{"compound": "MoK3S4", "space_group": "I-43m", "method": "WC", "net moment [μB/atom]": 0.1}
{"compound": "SnSi2", "space_group": "P3m1", "method": "GFN1-xTB (tight binding)", "volume [Å³/atom]": 25}
{"compound": "Pb2Sn2MgS5", "space_group": "R3m", "method": "HSE06", "calculated band gap [eV]": 0.3}
{"compound": "9R-ZnS", "space_group": "R3m", "method": "HSE06", "calculated band gap [eV]": 3.3, "experiment": "ZnS (β (cubic)): band gap 3.6 eV (direct)"}
{"compound": "IrNaF6", "space_group": "R-3m", "method": "HSE06", "calculated band gap [eV]": 1.7}
{"compound": "BeHgZn3Se5", "space_group": "Imm2", "method": "r²SCAN", "hole mass (harmonic mean over directions) [m_e]": 0.299}
{"compound": "LiAg2SbSe4", "space_group": "I-42m", "method": "PET-OMAD-S+D3(BJ) (machine-learned potential)", "volume [Å³/atom]": 25}
{"compound": "SrCuSF", "space_group": "P4/nmm", "system": "-3.6% uniaxial strain along [001]", "method": "MGGAC", "remark": "doubtful", "hole mass (harmonic mean over directions) [m_e]": 1.254}
{"compound": "ZnY2GeN4", "space_group": "I-42m", "method": "LDA", "calculated smallest direct gap [eV]": 1.798}
{"compound": "BiN9", "space_group": "R-3", "method": "HSE06+D3", "calculated band gap [eV]": 3.8}
{"compound": "Ni2MgO3", "space_group": "C2/m", "method": "r²SCAN", "remark": "doubtful: two programs disagree under PBEsol", "net moment [μB/atom]": 0.7}
{"compound": "RuCu5Al4", "space_group": "P3m1", "method": "SevenNet-l3i5 (machine-learned potential)", "bulk modulus [GPa]": 130}
{"compound": "RhHfP", "space_group": "Pnma", "system": "under biaxial strain of +1.5% in the (001) plane", "method": "r2SCAN+SOC", "density of states within about 0.4 eV of the Fermi level [states/eV per atom]": 0.198, "energy relative to the unstrained cell [meV/atom]": 7.738, "mean in-plane stress, positive in tension [GPa]": 5.422}
{"compound": "Ti3Te", "space_group": "Pm-3n", "system": "uniaxial strain ε = -1% along [001]", "method": "HSE06", "volume [Å³/atom]": 17}
{"compound": "YPo", "space_group": "P63/mmc", "method": "r²SCAN", "density [g/cm³]": 7.738, "mean distance to the nearest neighbour [Å]": 3.189, "lattice constant a [Å]": 4.277, "lattice constant c [Å]": 8.069, "mean distance from the Y site to its 6 nearest neighbours [Å]": 3.189}
{"compound": "AuSbSe", "space_group": "C2/m", "method": "r2SCAN+D4", "density of states within about 0.2 eV of the Fermi level [states/eV per atom]": 0.194}
{"compound": "AlB5N6", "space_group": "P3m1", "system": "-2.4% biaxial strain in the (10-10) plane", "method": "PBE0@PBE", "calculated band gap [eV]": 5.5}
{"compound": "SrAg2SnS3Se", "space_group": "P21", "method": "optPBE-vdW", "median energy of the optical transitions [eV]": 4.628}
{"compound": "Al4PtNiIr4Mn2Zr4", "space_group": "I-42m", "method": "HSE03", "density of states within about 0.4 eV of the Fermi level [states/eV per atom]": 0.262}
{"compound": "VTa2O6", "space_group": "P4_2/mnm", "system": "under biaxial strain of +2% in the (100) plane", "method": "mBEEF", "remark": "not the ground state", "net moment [μB/atom]": 0.3}
{"compound": "RhSi2", "space_group": "Fm-3m", "system": "on the lattice of RhGe2", "method": "PBEsol", "calculated band gap [eV]": 0.0}
{"compound": "C7H5Bi", "space_group": "Pc", "method": "rVV10", "hole mass (harmonic mean over directions) [m_e]": 0.541}
{"compound": "GeSnO4", "space_group": "C2", "system": "at 5 GPa", "method": "r²SCAN", "volume [Å³/atom]": 14}
{"compound": "Li7Pt", "space_group": "Fm-3m", "system": "under biaxial strain of +3% in the (001) plane, other dimensions fixed", "method": "PBEsol", "remark": "doubtful: the k-mesh, or the interpolation on it, may be too coarse", "density of states within about 0.2 eV of the Fermi level [states/eV per atom]": 0.370}